Na2Ca(CO3)2 (space group R-3) | r2SCAN, of the electrons alone, at long wavelengths | refractive index: 1.555 | Δn: 0.141 [measured: Na2Ca(CO3)2 (nyerereite, Cmc21): refractive index 1.5112 (single crystal, at 589 nm, least principal value, natural, K-bearing)]